1. CaPd₂ZrSn₂ in R3m, rhombohedral: SevenNet-l3i5 (machine-learned potential) lowest optical phonon at the zone centre (negative if imaginary) 54.61 cm⁻¹
2. ordered Cd₀.₂Hg₀.₈S in Imm2, orthorhombic: PBEsol lowest optical phonon at the zone centre (negative if imaginary) 23.19 cm⁻¹
3. In₂AlP₂As in Imm2, orthorhombic, uniaxially strained by -1% along [010]: PBEsol lowest optical phonon at the zone centre (negative if imaginary) 66.48 cm⁻¹
4. TiCoPtAl in Pmmm, orthorhombic: revPBE lowest optical phonon at the zone centre (negative if imaginary) 97.32 cm⁻¹
5. chalcopyrite CuGaSe2 in I-42d, +1.5% biaxial strain in the (001) plane, other dimensions held: MACE-MPA-0+D3(BJ) (machine-learned potential) lowest optical phonon at the zone centre (negative if imaginary) 63.28 cm⁻¹
6. RbLi₄La in P6/mmm, hexagonal, -3% strain along the [0001] axis, no transverse cell relaxation: PBEsol (remark: doubtful) lowest optical phonon at the zone centre (negative if imaginary) 42.96 cm⁻¹
7. ScGa₂Al₃N₆ in Cm, monoclinic: PET-OMat-S (machine-learned potential) lowest optical phonon at the zone centre (negative if imaginary) 142.6 cm⁻¹
8. AlN, sheet: r²SCAN (remark: doubtful) lowest optical phonon at the zone centre (negative if imaginary) 443.7 cm⁻¹
9. potassium antimonide (K₃Sb) in P6₃/mmc, hexagonal, under biaxial strain of +1% in the (0001) plane: PBEsol lowest optical phonon at the zone centre (negative if imaginary) 36.30 cm⁻¹
10. ZrTaNb₂N₄ in P6̄m2, hexagonal: PET-MAD-S 1.6 (machine-learned potential) lowest optical phonon at the zone centre (negative if imaginary) 100.5 cm⁻¹
11. CuPt-ordered In₀.₅Ga₀.₅P in R3m, rhombohedral, under biaxial strain of -1.5% in the (0001) plane: MACE-MPA-0 (machine-learned potential) lowest optical phonon at the zone centre (negative if imaginary) 66.80 cm⁻¹
12. Ba₄HfSn₃O₁₂ in Im3̄m, cubic: SevenNet-0 (machine-learned potential) lowest optical phonon at the zone centre (negative if imaginary) 79.57 cm⁻¹
13. ordered In₀.₇₅Ga₀.₂₅Se in I4̄2m, tetragonal: MACE-MPA-0 (machine-learned potential) lowest optical phonon at the zone centre (negative if imaginary) -33.42 cm⁻¹
14. Ni₃In₅Al in P3m1, trigonal: MACE-MPA-0 (machine-learned potential) lowest optical phonon at the zone centre (negative if imaginary) 56.83 cm⁻¹
15. Sr₂HfGeO₆ in Fm3̄m, cubic: r²SCAN+D3(BJ)-ATM lowest optical phonon at the zone centre (negative if imaginary) -82.59 cm⁻¹, mean electronic relative permittivity 4.000, long-wavelength refractive index (mean over directions) 2.000, birefringence (extraordinary less ordinary index) 0.000
16. K4BeAs2 in R-3m: PBEsol lowest optical phonon at the zone centre (negative if imaginary) 40.19 cm⁻¹
17. Si₅CGe₄ in Imm2, orthorhombic, under biaxial strain of +0.5% in the (001) plane: PBEsol lowest optical phonon at the zone centre (negative if imaginary) 65.87 cm⁻¹
18. CdZnS2 in Pmc21: PBE lowest optical phonon at the zone centre (negative if imaginary) 45.47 cm⁻¹
19. PtCuGa in F4̄3m, cubic: MACE-MPA-0 (machine-learned potential) lowest optical phonon at the zone centre (negative if imaginary) 105.0 cm⁻¹
20. Li2ThN2 in P-3: r²SCAN lowest optical phonon at the zone centre (negative if imaginary) 24.64 cm⁻¹, mean electronic relative permittivity 6.314, long-wavelength refractive index (mean over directions) 2.513, birefringence (extraordinary less ordinary index) -0.373
21. InGaPSb in R3m, +1.5% biaxial strain in the (0001) plane, other dimensions held: PBEsol lowest optical phonon at the zone centre (negative if imaginary) 47.87 cm⁻¹
22. PbFCl-type calcium hydride bromide, +2% equibiaxial strain in (001), other strain components zero: SevenNet-l3i5+D3(BJ) (machine-learned potential) lowest optical phonon at the zone centre (negative if imaginary) 76.09 cm⁻¹
23. Lu₂InGaO₆ in P3̄m1, trigonal: MACE-MPA-0 (machine-learned potential) lowest optical phonon at the zone centre (negative if imaginary) -142.7 cm⁻¹
24. Pd6Ge2Si in P-6: PET-OMAD-S (machine-learned potential) lowest optical phonon at the zone centre (negative if imaginary) 51.39 cm⁻¹